PBE+D3(BJ) predicts that trigonal WMoS₃Se (P3m1) (under biaxial strain of +0.8% in the (0001) plane) has a (0001) out-of-plane strain of -0.274 %.
GGA-PBE predicts that trigonal barium zincate (P3₁21) (under biaxial strain of +0.75% in the (0001) plane) has a (0001) out-of-plane strain of -0.752 %.